Calculated properties

Q: What does HSE06 ΔSCF on r2SCAN+rVV10 geometries give for an S atom (in SH; bonded to H, and to 2 In of the surface) of the adsorbed product of the step OH* + H2S → SH* + H2O on hydroxylated bixbyite In2O3(111) substrate with 3.4 × 10¹⁴ bridging OH groups/cm² (adsorbed at a surface density of 0.56 × 10¹⁴ per cm²) (remark: not checked against measurements; the product may have lower forms)?
A: The ΔBE(S 2p3/2) vs. gas-phase H2S (reference S bonded to 2 H) is -3.73 eV.

Task: estimate the HSE06 ΔSCF on r2SCAN+rVV10 geometries result for an S atom (bonded to 2 H, and to Hf of the surface; donating an H bond to O) of intact adsorbed H2S on HfO2(001) (monoclinic, fluorinated, bridging F: 7.6 nm⁻²) (adsorbed at a surface density of 0.95 × 10¹⁴ per cm²) (remark: not checked against measurements; one of several forms of this termination; the surface is metastable, as it has a lower form).
Answer: ΔBE(S 2p3/2) vs. gas-phase H2S (reference S bonded to 2 H) -0.27 eV

Task: estimate the PBEsol ΔSCF on r2SCAN+rVV10 geometries result for an S atom (bonded to 3 Co of the surface) of reacted COS (split into CO (on Co) and S (on Co)) on clean (0001) surface of cobalt (adsorbed at a surface density of 1.19 × 10¹⁴ per cm²) (remark: not checked against measurements; other products may be lower).
Answer: S 2p3/2 binding energy shift relative to S bonded to C in gas-phase COS (work function of the adsorbate-free surface added) -4.46 eV